Q: What does r2SCAN+D3(BJ) give for a NaAlSi(100) slab (P4/nmm, no. 129) (film 10.3 angstroms in thickness) (remark: doubtful: it includes the strain energy of another functional's geometry)?
A: The γ_surf is 0.87 J/m².

Q: What does r2SCAN give for a neutral tellurium-site vacancy (next to 3 Bi and 3 Sb) in a sheet of BiSbTe3 (relative to the pure elements, supercell of 20 atoms)?
A: The formation energy is 1.83 eV.

Q: What does vdW-DF3-opt1 give for a RbKAuAs(110) slab (Ama2, no. 40) (film 9.7 angstroms in thickness)?
A: The ionisation energy is 2.00 eV.

Task: estimate the r2SCAN result for a Pt2NiCu3(001) slab (I41/amd, no. 141) (film 5.5 angstroms in thickness).
Answer: mean nearest-neighbour (NN) spacing 2.549 angstrom, vertical distance between the film's topmost and bottommost nuclei 3.502 angstrom and minimum atomic pair distance r_min 2.548 angstrom

Q: What does PBEsol give for Ru3ZnSi2 (P4/mmm, no. 123)?
A: The incompressibility is 241 GPa.

Task: estimate the HSE06 result for a neutral Ag vacancy in Mg2Y3Ag (P4/mmm) (24-atom cell, from the pure elements) (remark: doubtful: it includes the strain energy of another functional's geometry).
Answer: formation energy 1.65 eV

Task: estimate the r2SCAN+D3(BJ) result for a neutral sulfur-on-gallium antisite (site 1 of 2) in In2GaSe2S (P3m1, no. 156) (36 atoms per supercell).
Answer: average outward displacement of the defect's nearest neighbors 0.230 angstrom and maximum displacement of a host atom from its unrelaxed position 0.508 angstrom

Task: estimate the EV93 result for Sc2ZnN (Cmcm, no. 63).
Answer: DOS within ~0.4 eV of E_F 0.513 states/eV per atom

Q: What does r2SCAN+SOC give for a gallium atom occupying a boron lattice site in W2B (tungsten hemiboride) (I4/mcm, no. 140) (1 out of 8)?
A: The DOS within ~0.4 eV of E_F is 0.501 states/eV per atom.

Task: estimate the HSE06 result for PdZn3 (I4/mmm).
Answer: DOS within ~0.2 eV of E_F 0.178 states/eV per atom and mean Fermi speed 12.83 10⁵ m/s

Q: What does PBEsol give for Ti6C3S2 (C2/m)?
A: The atomic volume is 12.8 Å³ per atom.

Q: What does HSE06 give for a BaNiSnGe2(100) slab (I4mm, no. 107) (film 9.1 angstroms in thickness)?
A: The work function Φ is 3.50 eV.

Q: What does r2SCAN+SOC give for a neutral germanium-site vacancy (site 3 of 3) in IrGe2 (C2/m, no. 12) (supercell of 36 atoms, under germanium-rich conditions) (remark: doubtful: it includes the strain energy of another functional's geometry)?
A: The formation energy is 1.78 eV.

Task: estimate the HSE06 result for a neutral aluminum-site vacancy in Ti2AgAl3 (R-3m, no. 166) (24 atoms per supercell) (remark: doubtful).
Answer: net spin magnetization integrated over the cell 9.917 Bohr magnetons and max. atomic spin moment m_s 1.098 Bohr magnetons

Q: What does BEEF-vdW give for RhNbO4 (P2/c, no. 13)?
A: The calculated minimum direct band gap is 0.654 eV.

Task: estimate the HSE06 result for Cs4Li4Se3S (Cm, no. 8).
Answer: calculated bandgap 2.87 eV

Q: What does r2SCAN+D4 give for CdSiAs2 (cadmium silicon diarsenide) (P-4m2, no. 115)?
A: The DOS within ~0.4 eV of E_F is 0.108 states/eV per atom.

Q: What does r2SCAN+D3(BJ) give for a neutral oxygen-site vacancy (next to 1 Si) in Cd2SnSiO6 (R3, no. 146) (40 atoms per supercell)?
A: The calculated widest DOS gap near the Fermi level E_F is 1.692 eV and the calculated HOMO-LUMO energy gap ΔE_HL is 1.692 eV.

Q: What does r2SCAN give for Li2CaGe (Fm-3m)?
A: The length of lattice vector a is 6.589 angstrom.

Q: What does r2SCAN+rVV10 give for Ru3Rh2CoAl6 (Immm, no. 71)?
A: The calculated bandgap is 0.00 eV.

Q: What does DD-r2SCANH give for Be3ZnTe4 (P-43m, no. 215)?
A: The calculated widest DOS gap near the Fermi level E_F is 2.978 eV and the calculated HOMO-LUMO energy gap ΔE_HL is 2.978 eV.

Task: estimate the HSE06 result for ordered Hf0.5Zr0.5W2 (F-43m, no. 216).
Answer: atomic volume 18.3 Å³ per atom

Q: What does r2SCAN give for an yttrium atom occupying a calcium lattice site in CaAl3Ge (P1, no. 1) (1 out of 5) (remark: doubtful: it includes the strain energy of another functional's geometry)?
A: The substitution energy E_sub is -0.13 eV.

Q: What does PBEsol give for Cu4Cd2HfSnS8 (Amm2, no. 38) (remark: doubtful: it relaxed to a cell whose proportions differ from the given one's by over 8%)?
A: The electron effective mass m* is 0.13 m_0.

Task: estimate the r2SCAN result for Pd8CdGa3 (P1, no. 1).
Answer: volumetric mass density 10.69 g/cm3, mean nearest-neighbour (NN) spacing 2.576 angstrom, length of lattice vector a 4.646 angstrom, b-axis length 6.733 angstrom, cell length c 6.839 angstrom and average distance between Cd and its 12 nearest neighbours 2.877 angstrom

Q: What does HSE06 give for the (11-20) surface of SrSbAsO6 (P312) (5.1 Å film)?
A: The CBM depth below vacuum is 2.91 eV.

Task: estimate the r2SCAN result for a neutral gold-on-magnesium antisite in Ca3Mg2Au3 (P63/mcm, no. 193) (32 atoms per supercell).
Answer: DOS within ~0.4 eV of E_F 0.500 states/eV per atom

Task: estimate the PET-MAD-S 1.6 (machine-learned potential) result for a Ti8ZnSb2(110) slab (C2/m, no. 12) (film 7.8 angstroms in thickness).
Answer: γ_surf 1.90 J/m²

Task: estimate the HSE12 result for CdZn3S2Se2 (R3m, no. 160).
Answer: calculated widest DOS gap near the Fermi level E_F 2.696 eV and calculated HOMO-LUMO energy gap ΔE_HL 2.696 eV

Task: estimate the PBEsol result for Sb substituting for Si (site 5 of 6) in Sn2Ge2Si3 (P1) (1 in 12).
Answer: calculated HOMO-LUMO energy gap ΔE_HL 0.000 eV

Q: What does SOGGA give for a neutral nitrogen interstitial in Hf2Pd (Fd-3m, no. 227) (24 atoms per supercell)?
A: The DOS within ~0.4 eV of E_F is 0.965 states/eV per atom.

Task: estimate the PBEsol result for a thin film exposing the (100) face of Zn2In3 (with a thickness of about 11 Å).
Answer: work function Φ 4.16 eV